Computed values

Compound  Symmetry  Case  Theory  Remark  Result
single Ag adatom at a square-microfacet (A-type) step on the Cu(111) surface  -  -  transition-state theory on RPBE with r2SCAN+rVV10's prefactor  the same calculation in r2SCAN+rVV10 missed its lab check on barriers  hopping rate per path along the step edge, at its foot, at 25 °C 3.5e+09 s⁻¹; hopping rate per path along the step edge, at its foot, at 100 °C 1.3e+10 s⁻¹; hopping rate per path along the step edge, at its foot, at 250 °C 5.8e+10 s⁻¹
the aqueous conversion of [Ti(C4H5O6)(OH)2(H2O)2]⁺ (distorted octahedral, singlet, ligand bound by 1 alcohol O and 1 alcohol OH, protonated at carboxyl O ×2 and coordinated alcohol O) to [Ti(C4H5O6)(OH)2(H2O)3]⁺ (octahedral, singlet, ligand bound by 1 carboxyl O, protonated at alcohol O ×2 and carboxyl O)  -  balanced by liquid water; ligand, in any protonation state: L-tartrate  LC-ωPBE-D3(BJ)/SMD//B3LYP-D4 with no outer waters  not checked against measurements  standard Gibbs energy change (ΔG°, 25 °C) 14.8 kJ/mol
hydroxylated m-HfO2(001) with 7.6 bridging OH/nm²  -  band of the antisymmetric Hf-O stretch of O bonded to three Hf (the 2nd highest in wavenumber of 3 such; one mode per cell) at the reacting site before the step O-H* + (O)2HfCl2* → (O)3HfCl* + HCl (earlier: HfCl4 binds at O-H and loses Cl as HCl, then the grafted group loses Cl as HCl to another O-H; one surface proton had also moved), 1.1 nm² per periodic cell  r2SCAN+rVV10  not checked against measurements  IR intensity per cell from the dynamic dipole normal to the surface 0.4 km/mol
Re  P63/mmc, No. 194  one carbon atom captured by a single vacancy  r2SCAN+rVV10 on rescaled r2SCAN geometries  not checked against measurements  log10 of the vacancy-to-host-atom ratio at which half of the carbon is trapped at 100 °C -8.7; log10 of the vacancy-to-host-atom ratio at which half of the carbon is trapped at 400 °C -5.3; log10 of the vacancy-to-host-atom ratio at which half of the carbon is trapped at 800 °C -3.7
monoclinic ZrO2  P21/c, No. 14  Ge–Nb complex (Ge_{Zr}–Nb_{Zr}), ground-state configuration in each charge state  DD-r2SCAN  not checked against measurements  defect relaxation volume in charge state +1 at E_F = E_VBM -8.3 Å³; relaxation volume of the defect with charge +1, electron chemical potential at the CBM -8.0 Å³; sensitivity of the defect formation energy to biaxial tensile strain in the (001) plane, charge state +1, electron chemical potential at the VBM 333 meV/%; ∂E_form/∂ε for [100] uniaxial loading with free lateral relaxation, tensile strain positive, charge +1, Fermi energy at the VBM 100 meV/%
transition state of the gas-phase silylation Ti(CH3)2Cp2 + Si2H6 → Ti(SiH3)(CH3)Cp2 + SiH3CH3  -  on the singlet surface  ωB97X-D3(BJ)  -  Ti···C separation in the bond undergoing cleavage 2.44 Å; MBO(Ti–C) for the breaking bond 0.49; scissile Si–Si bond length 3.28 Å; breaking-bond Si-Si bond order (Mayer) 0.25; forming Ti–Si bond length 4.25 Å; Mayer bond order of the forming Ti-Si bond 0.07
4H-SiC  -  As–Mg complex (As_{Si}–Mg_{Si}), 4H polytype, charge 0, spin 1/2, on the quasi-cubic site of Si and the quasi-cubic site of Si, about C1 symmetry, nucleus: C with 4 Si at 1.88 to 1.90 Å, 2.87 Å from the atom with the most spin, the higher in isotropic coupling's size of 2 such  DD-PBE0 on HSE06 geometries  -  isotropic HFCC for ¹³C 14.9 MHz; ¹³C anisotropic hyperfine parameter b (A∥ = a + 2b) 6.61 MHz; spin density integrated over the atom's Voronoi cell 0.060 electrons
β-Si3N4(0001) (NH2: 6.0 nm⁻², NH: 6.0 nm⁻²)  -  band of the bend of SiH bonded to two Cl and N (mixed with the bend of NH bonded to two Si; the higher in wavenumber of 2 such; one mode per cell) at the reacting site after the step N-H* + SiHCl3 → N-SiHCl2* + HCl, 1.5 nm² per periodic cell  rev-vdW-DF2  such values missed their lab check in r2SCAN+rVV10; the product may have lower forms  harmonic frequency 811 cm-1
amorphous In-Zn-O with In:Zn = 2:1  -  Zn atom (bonded to 4 O; 3.17 Å from the defect) at an O vacancy holding two H (charge +2; as one H on metal and a hydroxyl; the missing O was bonded to 4 In; nearest metals In at 2.1 Å, In at 2.3 Å, In at 2.3 Å, In at 2.7 Å and Zn at 3.7 Å)  r2SCAN  such values missed their lab check; a learned potential made the glass  nuclear quadrupole coupling constant C_Q of ⁶⁷Zn 27.4 MHz; η (EFG) 0.76
gaseous NbF5(PMe3)  -  name: pentafluoro(trimethylphosphine)niobium  G0W0@ωB97X-D3(BJ)//ωB97X-D3(BJ)  not checked against measurements  IE of occupied level 13, numbered from the top with degenerate levels merged 16.2 eV; IE of occupied level 14, numbered from the top with degenerate levels merged 16.7 eV; IE of occupied level 15, numbered from the top with degenerate levels merged 17.0 eV; IE of occupied level 16, numbered from the top with degenerate levels merged 18.8 eV; IE of occupied level 17, numbered from the top with degenerate levels merged 23.4 eV; IE of occupied level 18, numbered from the top with degenerate levels merged 25.3 eV
α-quartz SiO2  P3221  Ga on Si's site next to interstitial Li, charge +1, spin 1/2, about C1 symmetry, nucleus: O with 1 Si at 1.61 Å, 1 Ga at 1.81 Å and 1 Li at 1.94 Å, 3.02 Å from the atom with the most spin  DD-PBE0 on HSE06 geometries  HSE06, which gave the structure, may spread the hole too far  ¹⁷O hyperfine coupling (A_xx + A_yy + A_zz)/3 -1.78 MHz; ¹⁷O anisotropic hfi parameter (A∥ − a)/2 -2.71 MHz; ¹⁷O NQCC -5.21 MHz; spin density integrated over the atom's Voronoi cell 0.013 electrons
GaN(10-10), with one NH2 on each top Ga and one H on each top N  -  surface N atom (bonded to 2 H and Ga, and to Mo of the adsorbate; 0.1 Å above the adsorbate-free surface's top heavy atom) beside intact adsorbed MoO2Cl2, coverage 1.01 per nm²  r2SCAN ΔSCF on r2SCAN+rVV10 geometries  its lab check passed, but had no case like this  BE(N 1s) relative to E_vac of the surface prior to adsorption (single-line experimental calibration) 402.29 eV; N 1s binding energy shift relative to the substrate peak 1.22 eV; initial-state N 1s chemical shift referenced to the substrate signal -0.03 eV; final-state relaxation term in BE(N 1s) − BE(substrate N 1s) 1.25 eV
hydroxylated wz-ZnO(0001) (5.6 μ-OH nm⁻²)  -  surface O atom (bonded to Zn, and to Hf of the adsorbate; accepting an H bond from O; 0.6 Å above the adsorbate-free surface's top heavy atom) beside intact adsorbed HfCl4, areal coverage of 0.92 per square nanometer  PBEsol ΔSCF on r2SCAN+rVV10 geometries  its lab check passed, but had no case like this; the slab has an unscreened polarization field; the slab's own field lowers the top's lines by roughly 0.2 eV against the substrate's; a bond of the surface opens  BE(O 1s) relative to E_vac of the surface prior to adsorption (single-line experimental calibration) 533.52 eV; O 1s binding energy shift relative to the substrate peak -0.01 eV
O-deficient site (V_O) with added H close to the a-HfO2/a-Al2O3 interface  -  0.9 angstroms inside the Al2O3 (amorphous) from interface 1  TASK  one site in one model; a metastable level in HSE06; the same calculation in HSE06 missed its lab check  E(+1/0) − E_V, with E_V of amorphous HfO2 4.78 eV
one O2 molecule on free-standing pristine monolayer InSe  -  -  r2SCAN+rVV10  the gas bonds to the opening on its way, and may stay there; the molecule can also react with the sheet  zero-point energy correction at the permeation transition state relative to the free gas 0.015 eV
amorphous phase of InGaZnO4 (3 K/ps quench)  -  Zn atom (bonded to 5 O; 3.71 Å from the defect) at an O vacancy (charge +2; the missing O was bonded to 2 In, 1 Ga and 1 Zn; nearest metals Zn at 2.3 Å, Ga at 2.3 Å, In at 2.4 Å, In at 2.4 Å and Zn at 3.7 Å)  r2SCAN  not checked against measurements; a learned potential made the glass; without the cell's charged background, about 0.2 eV higher per unit of positive charge; with the core hole its sign may differ  Zn 1s binding energy shift in the initial-state approximation, relative to the Zn mean in the pristine film -0.31 eV; defect-induced initial-state shift in the Zn 1s binding energy of the same atom 0.23 eV
the reaction N2H4* → 2 NH2* on Ir(111) precovered with 2.9 PF3 per nm²  -  1.03 nm² cell  RPBE//rev-vdW-DF2  the barrier may be too low, as DFT didn't follow the whole path  activation energy from the adsorbed reactant 0.32 eV; reverse E_a relative to isolated adsorbed products 1.23 eV; transition-state destabilization relative to the clean surface, both energies referenced to the gas (positive = less stable) 0.10 eV
SiHCl3* → SiCl3* + H* on Ni-precovered, Si-terminated NiSi2(111) (15.6 Ni/nm²)  -  slab cell with a surface area of 1.15 nm²  r2SCAN+rVV10//rev-vdW-DF2  the same calculation in rev-vdW-DF2 missed its lab check on clean surfaces' barriers; only an estimate, as no saddle converged; a reactant or product has no intact minimum; the top lies below the separated reactants or products  reverse E_a relative to isolated adsorbed products -0.02 eV; saddle-point energy with respect to the gaseous reactant -1.95 eV; transition-state destabilization relative to the clean surface, both energies referenced to the gas (positive = less stable) -2.15 eV
theta-Al2O3  C2/m, No. 12  Hf–Mg complex (Hf_{Al}–Mg_{Al}), ground-state configuration in each charge state  HSE06  the supercell may bias an open shell's anisotropy; not checked against measurements  sensitivity of the defect formation energy to biaxial tensile strain in the (001) plane, charge state -1, electron chemical potential at the VBM -403 meV/%; ∂E_form/∂ε for [100] uniaxial loading with free lateral relaxation, tensile strain positive, charge -1, Fermi energy at the VBM -97 meV/%
Mg1 O2 Zn1  Pmc21, No. 26  Hf substituting for Mg (Hf_{Mg}), atomically ordered alloy, growth limit most favourable to defect formation, hafnium and magnesium chemical potentials of -4.84 and -2.66 eV, respectively, measured from the elements  r2SCAN with HSE06 band edges  the host itself is unstable; the chemical potentials are unsure; not checked against measurements  E_form at the VBM (q = +2) -4.45 eV; defect formation energy at mid-gap -0.59 eV
Ni(CH2CHCH2)2 adsorbed on Ni-terminated δ-Ni2Si(100) (axes b < a < c) precovered with 2.9 N(CH3)2 per nm²  -  1.05 nm² cell  r2SCAN+rVV10//rev-vdW-DF2  the same calculation in rev-vdW-DF2 missed its lab check on clean surfaces; the layer rearranges into a higher form than its reference, and a lower one may exist; an adsorbed state may be short-lived; it binds differently on the clean surface  shift in adsorption energy vs. the clean surface (positive if weaker) 1.59 eV
reaction Ni(CO)4(g) + 9 AlH(CH3)2(g) → NiAl3(s) + 6 Al(CH3)3(g) + 4 CO(g) + 9/2 H2(g)  -  -  r2SCAN+rVV10//rev-vdW-DF2  this method missed its lab check, putting depositions too far uphill  reaction energy without zero-point or thermal corrections -3.20 eV; Δ_rG at 200 °C, p_i = 1 bar for every gas -5.07 eV; Δ_rG at 300 °C, p_i = 1 bar for every gas -5.47 eV; Δ_rG at 400 °C, p_i = 1 bar for every gas -5.85 eV
O(2×2)/Ru(0001) surface with hcp-site O at 1/4 ML coverage  -  C atom (bonded to 3 C and N; one of 2 alike) of intact adsorbed Mo(NtBu)2(NMe2)2, areal coverage of 0.57 per square nanometer  RPBE ΔSCF on r2SCAN+rVV10 geometries  its lab check passed, but had no case like this  E_B(C 1s) (E_F = 0, calibrated to one experimental line) 285.72 eV
Ti(0001) clean surface  -  reaction WF6 → WF5* + F* (dissociative adsorption), in-plane supercell area 1.19 nm²  r2SCAN+rVV10  not checked against measurements; may bind too weakly, as it quenches the slab's magnetism in r2SCAN+rVV10; r2SCAN+rVV10's magnetism here may be an artefact  adsorption energy of the reactant before it reacts (negative values mean binding) -2.56 eV